DFT results

CoNi5 (space group P-62m, #189), +2% (0001) biaxial strain, out-of-plane dimension fixed by EAM (force field) → energy relative to the unstrained cell 11.27 meV/atom, mean in-plane stress, positive in tension 7.686 GPa
C10Br8N2 (space group P21/c, #14), at 2 gigapascals by r²SCAN+D3(BJ) (remark: doubtful) → hole mass (harmonic mean over directions) 2.580 m_e